DFT results

rev-vdW-DF2//r2SCAN+rVV10 gives the reaction O-H* + Hf(OiPr)4 → O-Hf(OiPr)3* + iPrOH (Hf(OiPr)4 = tetraisopropoxohafnium) on TiN(111) covered by a complete O layer continuing the N sublattice, with H on one third of the O atoms (1.62 nm² cell) (remark: r2SCAN+rVV10 missed its lab check on barriers; a lower path may exist) a ΔE‡ (from the adsorbed state) of 0.11 eV and an energy of the transition state with respect to the separated reactants of -2.41 eV.

rev-vdW-DF2//r2SCAN+rVV10 gives the reaction O-H* + HfCl4 → O-HfCl3* + HCl at a full inhibitor layer of 1-hexyne (bound by BuCCH + OH* → C6H9* + H2O; 5.0 per nm²), less one molecule per cell, on a-HfO₂ (6.7 OH/nm²) (1.19 nm² cell) (remark: not checked against measurements; from a constrained structure, not a true saddle; one patch of a glass that a learned potential made; the true top may be higher) an energy of the transition state with respect to the separated reactants of -0.01 eV, a ΔE‡ (from the adsorbed state) of 0.50 eV and a transition-state energy difference between the inhibited and uninhibited surfaces (inhibited − uninhibited, each at its best site) of 1.30 eV.

HSE06-D3(BJ)//r2SCAN+rVV10 gives the reaction [C2H3O2]* + Ru(acac)2(CO)2 → [C2H3O2]Ru(acac)2(CO)* + CO (Ru(acac)2(CO)2 = bis(acetylacetonato)dicarbonylruthenium) at a full inhibitor layer of acetic acid (bound by AcOH + OH* → C2H3O2* + H2O; 0.7 per nm²) on methylated a-SiO₂ (SiOCH model) with 2.8 Si-CH₃ and 1.4 OH per nm² (1.45 nm² cell) (remark: not checked against measurements; crowded by its periodic images; one patch of a glass that a learned potential made; the slab may have a lower form) a ΔE‡ (from the adsorbed state) of 2.82 eV.

transition-state theory on rev-vdW-DF2//r2SCAN+rVV10 predicts that the reaction MoO2(acac)2 → MoO(acac)2* + O* (MoO2(acac)2 = bis(acetylacetonato)dioxomolybdenum) at a full inhibitor layer of acetylacetone (enol) (bound by Hacac → C5H7O2* + ½ H2; 2.7 per nm²) on clean tungsten (110) surface (1.48 nm² cell, gas at 10 Pa) (remark: not checked against measurements; from a constrained structure, not a true saddle; other bonds change too; the inhibitors move aside, over an unknown barrier; the product can fall back, so it assumes a further step that takes 1 s; the top may be a constrained point on the way into the layer; with estimated vibrations) has a log10(net TOF / s⁻¹) at 150 °C, without competing reactions of -8.9, a log10(net TOF / s⁻¹) at 250 °C, without competing reactions of -11.0 and a log10(net TOF / s⁻¹) at 350 °C, without competing reactions of -12.3.

optB88-vdW//r2SCAN+rVV10 gives MoO2Cl2 adsorbed on a full inhibitor layer of trimethoxy(propyl)silane (bound by Si(nPr)(OMe)3 → SiC6H15O3* + ½ H2; 1.4 per nm²), less one molecule per cell, on clean cobalt (0001) surface (1.47 nm² cell) (remark: not checked against measurements) a molecular adsorption energy (negative if bound) of -2.40 eV.

transition-state theory on rev-vdW-DF2//r2SCAN+rVV10 gives the reaction HfCl4 → HfCl3* + Cl* at a full inhibitor layer of p-toluidine (bound by toluidine → C7H8N* + ½ H2; 1.9 per nm²) on clean ruthenium (0001) surface (1.57 nm² cell, gas at 10 Pa) (remark: not checked against measurements; an unconfirmed saddle; the inhibitors move aside, over an unknown barrier; the top may be a constrained point on the way into the layer; with estimated vibrations) a log10 of the rate constant from the adsorbed state in s⁻¹ at 250 °C of 11.0, a base-10 logarithm of the reverse rate coefficient in s⁻¹ at 250 °C of 8.8 and a lg(r_f / s⁻¹) per site, reverse reaction excluded, T = 250 °C of 4.1.

transition-state theory on optB88-vdW//r2SCAN+rVV10 gives MoCl5 adsorbed on a full inhibitor layer of trimethoxy(phenyl)silane (bound by SiPh(OMe)3 + H* → SiC8H11O2* + CH4O; 1.8 per nm²) on a-Al₂O₃ (7.2 OH/nm²) (1.11 nm² cell, gas at 10 Pa) (remark: not checked against measurements; one patch of a glass that a learned potential made; the slab has a lower form; with estimated vibrations) a base-10 logarithm of the equilibrium fractional coverage of the intact adsorbate at 400 °C, without reactions of -6.1.

rev-vdW-DF2//r2SCAN+rVV10 predicts that the reaction Ru(tmm)(CO)3 → Ru(CO)3* + tmm* (Ru(tmm)(CO)3 = tricarbonyl(trimethylenemethane)ruthenium) at a full inhibitor layer of butanoic acid (bound by nPrCOOH → C4H7O2* + ½ H2; 6.1 per nm²), less one molecule per cell, on bare Cu(111) (1.48 nm² cell) (remark: not checked against measurements; the inhibitors move aside, over an unknown barrier) has a ΔE, separated reactants → adsorbed products of 1.37 eV.

rev-vdW-DF2//r2SCAN+rVV10 predicts that the reaction Ru(EtCp)2 → Ru(EtCp)* + EtCp* (Ru(EtCp)2 = bis(ethylcyclopentadienyl)ruthenium) on Mo(110) with a (2×1) array of threefold-coordinated O adatoms at a coverage of 0.5 ML (1.12 nm² cell) (remark: not checked against measurements) has a ΔE, separated reactants → adsorbed products, annealed surface of -0.53 eV.

HSE06-D3(BJ)//r2SCAN+rVV10 predicts that the reaction Ru(acac)2(CO)2 → RuC12H14O6* (in which its C bonds to the surface's O; Ru(acac)2(CO)2 = bis(acetylacetonato)dicarbonylruthenium) on hydroxylated monoclinic ZrO2(-111), with 4.5 bridging OH per nm² (1.33 nm² cell) (remark: r2SCAN+rVV10 missed its lab check on barriers; crowded by its periodic images; includes a rearrangement of the surface; the adsorbed molecule has a nearly broken bond; the saddle may be that of another motion) has a ΔE‡ (from the adsorbed state) of 2.67 eV.

transition-state theory on rev-vdW-DF2//r2SCAN+rVV10 gives MoO2Cl2 adsorbed on a full inhibitor layer of octylphosphonic acid (bound by OctPO3H2 + NH2* → PC8H18O3* + NH3; 4.3 per nm²), less one molecule per cell, on a-Si₃N₄ with 4.3 NH₂/nm² and 4.3 NH/nm² (1.16 nm² cell, gas at 10 Pa) (remark: not checked against measurements; one patch of a glass that a learned potential made; the reference layer relaxed to a lower form; the slab has a lower form; with estimated vibrations) a base-10 logarithm of the equilibrium fractional coverage of the intact adsorbate at 400 °C, without reactions of -10.1.

HSE06-D3(BJ)//r2SCAN+rVV10 gives MoCl5 adsorbed on a full inhibitor layer of bis(dimethylamino)dimethylsilane (bound by SiMe2(NMe2)2 + H* → SiC4H12N* + C2H7N; 2.0 per nm²), less one molecule per cell, on amorphous MoO₃ with 4.1 OH/nm² (model of the native oxide on Mo) (1.46 nm² cell) (remark: not checked against measurements; it binds more strongly between the inhibitors; one patch of a glass that a learned potential made) a molecular adsorption energy (negative if bound) of -1.44 eV.

r2SCAN+rVV10 predicts that the reaction HfCl4 → HfCl3* + Cl* at a full inhibitor layer of acetic acid (bound by AcOH → C2H3O2* + ½ H2; 5.2 per nm²) on clean c-TaN(100), distorted (1.54 nm² cell) (remark: the ideal slab's distortion is peculiar to this cell) has a q_Bader of the reacting Hf atom at the transition state of 2.51 e and a q_Bader of the reacting Cl atom at the transition state of -0.61 e.

transition-state theory on HSE06-D3(BJ)//r2SCAN+rVV10 gives the reaction Ru(EtCp)* + H2 → RuH(EtCp)* + H* (with that H on an atom that held the fragment) on amorphous WO3 with 4.1 OH per nm² (a model of tungsten's native oxide), carrying the product of O-H* + Ru(EtCp)(NC4H4) → O-Ru(EtCp)* + pyrrole (1.46 nm² cell, gas at 10 Pa) (remark: not checked against measurements; one patch of a glass that a learned potential made; the reference surface relaxed to a lower form) a base-10 logarithm of the reverse rate coefficient in s⁻¹ at 250 °C of 7.6.